NiIr₄ZnGa₂ in P4/mmm was studied in r2SCAN, where its ε_2 at 3 eV excluding the intraband (Drude) term equals 15 and its ε_2 at 5 eV excluding the intraband (Drude) term equals 6.7.